DFT results

We ran HSE06 on r2SCAN geometries on aluminum interstitial at the extrinsic Frank partial in Si (space group Fd-3m) (Burgers vector 1/3⟨111⟩, line along ⟨110⟩, fault plane (111), core structure: 5/7 ring, with every atom fourfold, one defect per 15.4 Å of line) (remark: the same calculation in r2SCAN missed its lab check) and found that its binding energy to the dislocation (positive if they attract, Fermi level 0.19 eV above the valence band) is 1.39 eV and its binding energy to the dislocation (positive if they attract, Fermi level 0.8 eV above the valence band) is 1.95 eV. When potarite (PdHg) (space group P4/mmm) (r2SCAN structure) is calculated with HSE06 + Boltzmann transport with a constant mean free path (remark: the same calculation in r2SCAN missed its lab check), the ordinary weak-field Hall coefficient at 295 K (negative if electron-like) (field along a) is -0.615 ×10⁻¹⁰ m³/C, the ordinary weak-field Hall coefficient at 295 K (negative if electron-like) (field along c) is 0.831 ×10⁻¹⁰ m³/C and the ordinary weak-field Hall coefficient at 295 K (negative if electron-like) (averaged over directions) is -0.133 ×10⁻¹⁰ m³/C.